Computed values

[HSE06 hybrid DFT] ZrS (space group P4/nmm, No. 129): formation energy from the elements = -1.61 eV per atom
[WC] Mg2AgAlSe4 (space group I-42m, No. 121) (remark: doubtful: it includes the strain energy of another functional's geometry): formation energy from the elements = -0.92 eV per atom
[LAK] Mn3Pt (space group Pm-3n, No. 223): formation energy from the elements = -0.31 eV per atom
[DFT (PBEsol)] Ti2Ta2W2C3 (space group C2/m): formation energy from the elements = -0.56 eV per atom
[DFT (PBEsol)] La3LuTe2SeS (space group Pm, No. 6): formation energy from the elements = -1.76 eV per atom
[TM] IrSb (space group Fm-3m, No. 225): formation energy from the elements = 0.18 eV per atom
[BEEF-vdW] LiMnBiO (space group Pmma, No. 51): formation energy from the elements = -1.01 eV per atom
[r2SCAN meta-GGA] AuAg2Sn3 (space group P63/mmc, No. 194): formation energy from the elements = 0.00 eV per atom
[DFT (PBEsol)] Sm3InO (space group Pm-3m, No. 221): formation energy from the elements = -1.49 eV per atom
[r2SCAN meta-GGA] TiCo4Ge3 (space group I4/mmm, No. 139) (remark: doubtful): formation energy from the elements = -0.20 eV per atom
[PET-OMat-S (machine-learned potential)] Cu2CdPbTe4 (space group I-42m, No. 121): formation energy from the elements = -0.18 eV per atom
[r2SCAN meta-GGA] Zr8Cu2GaPd (space group P422, No. 89): formation energy from the elements = -0.30 eV per atom
[WC] SrMg3SnN4 (space group Cm, No. 8): formation energy from the elements = -0.87 eV per atom
[HSE06 hybrid DFT] W2GaC (space group R-3m): formation energy from the elements = 0.18 eV per atom
[DFT-LDA] InSnSe (space group R-3m, No. 166): formation energy from the elements = -0.27 eV per atom
[r2SCAN meta-GGA] Co5Ni2Si2Ge2 (space group P3m1, No. 156): formation energy from the elements = -0.19 eV per atom
[SevenNet-l3i5 (machine-learned potential)] Eu2H3Cl (space group P-3m1): formation energy from the elements = -1.05 eV per atom
[r2SCAN+rVV10] Zr2ReTe6 (space group C2/m, No. 12) (remark: doubtful: it includes the strain energy of another functional's geometry): formation energy from the elements = -0.60 eV per atom
[MACE-MPA-0 (machine-learned potential)] MoReSe4 (space group P-6m2, No. 187) (remark: doubtful: it includes the strain energy of another functional's geometry): formation energy from the elements = -0.38 eV per atom
[DFT (PBEsol)] Cu2CaGeS2Se2 (space group C2, No. 5): formation energy from the elements = -0.69 eV per atom
[SevenNet-l3i5+D3(BJ) (machine-learned potential)] C8H18N2S4 (space group C2/m, No. 12) (remark: doubtful: it relaxed to a cell whose proportions differ from the given one's by over 8%): formation energy from the elements = -0.16 eV per atom
[SG4] SrIr3Ga2 (space group P6/mmm, No. 191): formation energy from the elements = -0.43 eV per atom
[BEEF-vdW] PtNi2 (space group P-3m1, No. 164): formation energy from the elements = 0.00 eV per atom
[MACE-MPA-0 (machine-learned potential)] TaGe (space group P213, No. 198): formation energy from the elements = -0.30 eV per atom